First-principles data

Compound  Symmetry  System  Method  Remark  Result
Au₇Zn  No. 225  -  r²SCAN  -  density 17.47 g/cc; formation energy with respect to competing phases 20 meV per atom; cohesive energy of the solid 3.23 eV atom⁻¹; D(EF) 0.30 per eV per atom
Mg4Te3S  Pmm2  interstitial Ne  r2SCAN+rVV10  -  binding energy Eb of one inserted Ne atom -0.54 eV; effective volume of one added neon atom 8.3 Å³; ΔM_tot of the cell on adding one Ne atom 0.00 μB
LiH₂SeI  No. 51  -  the RPA on parting layers (on PBEsol's orbitals, with r2SCAN+D4's spacing and relaxation)  -  E_exf (RPA) 16.8 meV/Å²
TaMnB₃  No. 63  (0 1 0) surface plane  r²SCAN  on (010), next to Mn  EFS(H₂O dissociation, adjacent fragments, r²SCAN) -0.32 eV
Mn₃PdO₈  No. 166  -  r2SCAN+U+rVV10  -  formation energy from the elements -1.4 eV atom⁻¹
ScGaO₃  No. 148  -  r²SCAN  -  modulus of rigidity 87 GPa; Young's modulus E 230 GPa
SrCeN₂  No. 166  -  derived from HSE06, and from the study of doping limits (r2SCAN, against HSE06's band edges)  -  energy span from the hole-doping limit to the electron-doping limit 1.10 eV
Zn₆VO₄(PO₄)₃  No. 1  -  DD-r2SCANH with spin-orbit coupling  -  calculated band-gap energy 7.2 eV
Ba2CaWO6  I4/m  (100) surface  r²SCAN  -  γ_surf 1.1 J/m²
CdZn₃Se₄  No. 215  -  a search for surface states (r2SCAN+rVV10)  -  calculated in-gap extent of unoccupied surface states below the bulk CBM 0.00 eV; calculated in-gap extent of occupied surface states above the bulk VBM 0.03 eV; calculated portion of the bandgap spanned by surface states 0.03 eV
CaPt₅As  No. 148  -  r²SCAN  -  formation energy from the elements -0.6 eV atom⁻¹
AgMgGaTe₃  No. 9  -  r2SCAN+rVV10  -  net spin moment 0.0 Bohr magnetons per atom